First-principles data

TM predicts that W replacing Pt (next to 3 Pt and 3 Te) in Pt2Te3 (space group C2/m) (on 1 of 12 sublattice sites) has an electronic DOS in a window of about ±0.4 eV centered on the Fermi energy of 0.357 states/eV per atom.
r2SCAN meta-GGA gives Nb replacing Ti in V2Ti2O7 (space group C2/m) (on 1 of 6 sublattice sites) an a-axis lattice constant of 6.250 Å, a lattice parameter b of 8.565 Å, a c lattice constant of 5.115 Å, an average distance from the impurity site to the 5 nearest atoms of 1.936 Å and a per-atom volume change ΔV/V0 of 2.352 %.
DFT (PBEsol) gives Sb2Si2O7 (space group C2/m) (remark: doubtful: it relaxed to a cell whose proportions differ from the given one's by over 8%) a formation energy from the elements of -2.12 eV atom⁻¹.
r2SCAN meta-GGA gives Ba2UMnS5O (space group I4mm) a mean atomic volume of 23.4 Å3/atom.